Computed values

BaNb₄O₆(001) (P4/mmm) on ZnSe(100) (F4̄3m), lattice match 2 | r2SCAN+rVV10 with HSE06 band edges (remark: this method failed a lab check: a barrier's change between two metals on one substrate) | n-type barrier height -0.0419 eV | p-type barrier height 2.38 eV
Fm-3m Ir(110) on Fm-3m Na2S(110), fit 2 | r2SCAN+rVV10 with HSE06 band edges (remark: this method failed a lab check: a barrier's change between two metals on one substrate) | n-type barrier height 0.406 eV | p-type barrier height 3.18 eV